Crystal; Space group; Case; Functional; Result; experimental value
barium iron tantalate; Fm-3m; spin spiral with a rotation angle of 120°; HSE06; total magnetic moment per atom 0.02 μ_B/atom; -
intermetallic TiIrCuIn; F-43m; -; optPBE-vdW; ΔH_f -0.33 eV atom⁻¹; -
zinc indium sulfide Zn5In2S8; I-4m2; -; PBEsol0; computed bandgap energy 3.18 eV; Zn5In2S8 (hexagonal): band gap 2.84 eV
plutonium iridium boride PuIr3B2; P6/mmm; biaxial ε_∥ = +0.8%, (0001) plane; HSE12s; computed bandgap energy 0.00 eV; -